First-principles data

DFT-HSE06 predicts that interstitial Ir in α-Al2O3 (R-3c) (net spin 0 μB at charge +3 and 1 μB at charge +2, in a metastable form at charge +2) (remark: the same atoms are lower as another defect; such values missed their lab check) has an emission width at 0 K (hole capture at charge +2) of 0.80 eV.
DFT-r2SCAN predicts that rhombohedral lithium tantalate (LiTaO3) (R3c) (LiNbO3-type, uniaxial tension along [0001], other stress components relaxed) (remark: not checked against measurements; approximate; only a few wavevectors were tested) has a true stress at the first instability (an elastic one) of 27.1 GPa and an engineering tensile strain at the first instability of 13.4 %.
RPBE//rev-vdW-DF2 gives the decomposition of surface-bound SiF(CH3)3 to surface-bound Si(CH3)3 and fluorine adatom on Mo(110) (remark: not checked against measurements) a reaction energy (each species adsorbed separately) of 0.05 eV.
HSE06 ΔSCF on r2SCAN geometries gives an O atom (of a hydroxyl; neighbours Zn at 1.96 Å (which has 4 O), In at 2.11 Å (6 O); H at 0.985 Å; 0.98 Å from the defect) at an O vacancy holding two H (charge +2; as one H on metal and a hydroxyl; the missing O was bonded to 2 Ga and 1 Zn; nearest metals Ga at 1.7 Å, Zn at 1.9 Å, Ga at 2.5 Å, Ga at 3.1 Å and In at 3.5 Å) in amorphous multicomponent oxide with In, Ga and Zn cations in a mole ratio of 1:3:2 (remark: a learned potential made the glass; without the cell's charged background, about 0.2 eV higher per unit of positive charge) a core-level O 1s binding-energy shift (relative to its element's mean in the defect-free film) of 1.03 eV.
RPBE//rev-vdW-DF2 predicts that CN on Ti5Si3(0001) with mixed Si/Ti termination (slab area 1.44 × 10⁻¹⁴ cm² per cell) (remark: not checked against measurements; the surface itself rearranges; at best metastable in rev-vdW-DF2; its magnetic state may differ from rev-vdW-DF2's) has a mean formation energy per adsorbate (6.9 per nm², against CH4(g), NH3(g) and H2(g)) of 2.46 eV and a mean formation energy per adsorbate (8.3 per nm², against CH4(g), NH3(g) and H2(g)) of 2.58 eV.
HSE06-D3(BJ)//r2SCAN+rVV10 gives the reaction Ga* + WCl6(g) → [1 W in Ga's place, with 3 Cl adsorbed]* + GaCl3(g) at a top Ga atom (originally bonded to 3 O) on β-Ga2O3 (010), clean surface (periodic surface cell, 1.37 nm² in area) (remark: not checked against measurements; the surface is metastable, as it has a lower form) a reaction energy of the conversion of -6.60 eV.
DFT-PBEsol gives SiO2 (P3121) (α-quartz structure, in tension along [10-11], other stresses relaxed) (remark: the indices depend on the axes' setting, which may be turned 180° about c from the usual one) a true tensile stress (at 12.5% tensile strain) of 15.0 GPa, a true tensile stress (at 15% tensile strain) of 20.0 GPa, a true tensile stress (at 17.5% tensile strain) of 25.1 GPa, a true tensile stress (at 20% tensile strain) of 30.1 GPa, a true tensile stress (at 22.5% tensile strain) of 34.9 GPa and a true tensile stress (at 25% tensile strain) of 39.3 GPa.
optB88-vdW//rev-vdW-DF2 gives the decomposition of surface-bound CH2NCCH to surface-bound CHCNCH and hydrogen adatom on Ru(10-11) (remark: not checked against measurements) a reaction energy (each species adsorbed separately) of 0.18 eV.
CCSD(T) with measured sublimation enthalpies and rev-vdW-DF2's formation energy of the solid gives the reaction 1/2 [RhCl(CO)2]2(g) + 4 SiH2Cl2(g) → RhSi(s) + 3 SiHCl3(g) + 2 CO(g) + 5/2 H2(g) a reaction enthalpy at 298 K of -1.91 eV.
PBEsol ΔSCF on r2SCAN geometries predicts that the Sb–Cl complex (Sb_Si–Cl_i) in diamond cubic silicon (Fd-3m) (charge 0, atom: Si with 1 Cl at 2.08 Å and 3 Si at 2.32 to 2.34 Å, 2.1 Å from the defect) (remark: such values missed their lab check; one k-point can split like atoms by about 0.3 eV; the frozen core may make Si's shifts 10 to 20% too large) has a core-level Si 2p binding-energy shift (relative to the perfect crystal) of 0.34 eV.
rev-vdW-DF2 predicts that an C atom at an interstitial site inside a suspended 2H-WS2 monolayer (remark: the same atoms are lower as another defect; such values missed their lab check) has a transition level above valence band (+2/0) of -0.07 eV, a transition level below conduction band (+2/0) of 1.93 eV and a transition level relative to the vacuum level (+2/0) of -6.00 eV.
PBEsol on rescaled r2SCAN geometries gives a free-standing 0.98 nm diameter [111] nanowire of cubic tantalum metal (Ta) (Im-3m) (12-atom repeat unit) (remark: this method missed its lab check on elements' work functions) a work function of 4.27 eV.
r2SCAN + T-matrix and Boltzmann transport gives Se replacing N (Se_N) in wurtzite aluminum nitride (defects of charge +1 at 1 × 10²⁰ cm⁻³, no scattering by free electrons or holes) (remark: this method missed its lab check on dopants that give free carriers; the defect's scattering is probably a little low) a lattice thermal conductivity at 300 K (perpendicular to c) of 133 W/(m K) and a lattice thermal conductivity at 300 K (along c) of 130 W/(m K).
binary-encounter-Bethe (BEB) theory on Hartree-Fock orbitals with an ωB97M-V threshold gives gaseous Al(NH2) (name: amidoaluminium) (remark: not checked against measurements) an electron-impact ionization rate coefficient (Maxwellian electrons, kT = 2 eV) of 5.7e-16 m³/s, an electron-impact ionization rate coefficient (Maxwellian electrons, kT = 3 eV) of 3.3e-15 m³/s, an electron-impact ionization rate coefficient (Maxwellian electrons, kT = 5 eV) of 1.5e-14 m³/s and an electron-impact ionization rate coefficient (Maxwellian electrons, kT = 10 eV) of 6e-14 m³/s.
ωB97M-V//r2SCAN+rVV10 predicts that the reaction SiH2Cl2(g) → SiH2Cl* + Cl* (dissociative adsorption; SiH2Cl goes to the Ge atom and Cl to the Si atom) at the two atoms of one dimer (bare Si and bare Ge) on H-passivated Si0.75Ge0.25(001)-2×1, except at the reaction site, pseudomorphic to Si with −1.0% in-plane strain (slab model with a 2.36 nm² lateral cell) (remark: not checked against measurements; one random arrangement of the alloy) has an adsorption energy before reaction (negative if bound) of -0.55 eV and a reaction energy (from the separated reactants to the product) of -2.27 eV.
non-spin-polarized r2SCAN+rVV10//rev-vdW-DF2 in VASP gives the reaction Al(Me-amd)I* → AlI* + Me-amd* on θ-CuAl2(001) (Me-amd: N,N'-dimethylacetamidinate) (remark: the same calculation in rev-vdW-DF2 missed its lab check; these minima needn't be the lowest) a forward barrier from the local minimum just before the transition state of 0.070 eV and a reverse barrier from the local minimum just after the transition state of 0.349 eV.
r2SCAN+rVV10//rev-vdW-DF2 gives the reaction CH3C(O)NCH2* + O* → CH3C(O)NCH* + OH* on Rh(111) (remark: the same calculation in rev-vdW-DF2 missed its lab check; the slab's lower magnetic state isn't used) an activation barrier from the separately adsorbed reactants of 1.64 eV.
RPBE//rev-vdW-DF2 gives the reaction cyclo[CCCH2CHCCHCH2CH]* → cyclo[CCCH2CHCCCH2CH]* + H* on Ir(111) (remark: not checked against measurements) a reaction energy (each species adsorbed separately) of -0.04 eV.
DFT-r2SCAN predicts that an O atom (bonded to 1 In and 2 Ga; 2.65 Å from the defect) at an O vacancy holding two H (charge +2; as one H on metal and a hydroxyl; the missing O was bonded to 2 In and 1 Zn; nearest metals In at 2.1 Å, Zn at 2.1 Å, In at 2.2 Å, Ga at 2.9 Å and Zn at 3.4 Å) in a-InGaZnO4 (cooling rate 3 K/ps) (remark: such values missed their lab check; a learned potential made the glass) has a quadrupole coupling C_Q of ¹⁷O of 4.45 MHz and a field-gradient asymmetry η of 0.50.
ωB97M-V/SMD//B3LYP-D4 with no outer waters predicts that the aqueous conversion of [Ni(C7H5O2)(H2O)5]⁺ (octahedral, triplet, ligand bound by 1 carboxyl O) to [Ni(C7H5O2)(H2O)4]⁺ (octahedral, triplet, ligand bound by 2 carboxyl O) (balanced by liquid water; ligand, in any protonation state: benzoate) (remark: not checked against measurements) has a standard Gibbs energy change at 25 °C of 4.7 kJ/mol.
ωB97M-V//ωB97X-D3(BJ) gives the gas-phase dissociation BMe(OMe)2 → B(OMe)2 + CH3 (remark: not checked against measurements) a bond dissociation energy at 0 K of 4.59 eV.
transition-state theory on rev-vdW-DF2//r2SCAN+rVV10 (no better than guessing on published processes) gives the initial uptake of bis(ethylcyclopentadienyl)ruthenium after the inhibitor butanethiol (100 Pa; a full layer wherever it stays) on wurtzite CoO(0001) with 5.7 bridging OH per nm² (a model of cobalt's native oxide) versus methylated amorphous SiO2 (a model of SiOCH), with 2.8 Si-CH3 and 1.4 OH per nm² (precursor at 10 Pa) (remark: this method missed its lab check on sticking probabilities; first steps on ideal surfaces, not a film's selectivity; one patch of a glass that a learned potential made; the slab may have a lower form; this approach missed its lab check on selectivity; this method nearly closes the oxide's gap; uptake on SiOCH may be too high; uptake on oxidised Co may be too low) a log10 of the uptake rate on oxidised Co over that on SiOCH (250 °C) of -48.0 and a log10 of the uptake rate on oxidised Co over that on SiOCH (350 °C) of -41.0.
DFT-r2SCAN predicts that C on Si's site next to O on N's site in β-Si3N4 (P63/m) (in its lowest form at each charge) (remark: not checked against measurements) has a relaxation volume (charge +1, Fermi level at the valence band top) of -6.1 Å³, a relaxation volume (charge +1, Fermi level at the conduction band bottom) of -3.8 Å³, a slope of the formation energy with tensile biaxial strain in the (001) plane (charge +1, Fermi level at the valence band top) of 18 meV/%, a slope of the formation energy with tensile strain under uniaxial stress along [100] (charge +1, Fermi level at the valence band top, minimum over orientations) of -56 meV/% and a slope of the formation energy with tensile strain under uniaxial stress along [100] (charge +1, Fermi level at the valence band top, maximum over orientations) of 110 meV/%.
CCSD(T)//ωB97X-D3(BJ) gives bond scission in a free NbO(NH2)3 molecule to form NbO(NH2)2 and NH2 (remark: not checked against measurements; some of this molecule's thresholds have a large triples correction; a structure keeps a stray imaginary mode) a bond dissociation energy at 0 K of 4.02 eV.